Calculated properties

crystal  space group  system  method  calculated Eg^dir [eV]
indium gallium aluminum nitride InGaAl2N4  P-42m, No. 111  -  HSE06  3.063
NbFeSb  F-43m  +4.5% uniaxial strain along [001], other dimensions held  GW (G0W0@PBEsol)  0.776